Calculated properties

r2SCAN+rVV10 gives RuO4 adsorbed on a-Ta2O5 (4.7 OH/nm²) (1.27 nm² of surface per supercell) (remark: one patch of a glass that a learned potential made; the slab has a lower form) a closest approach of the molecule's O to any surface Ta atom of 2.48 Å and a net Bader charge of the adsorbed molecule of -0.03 e.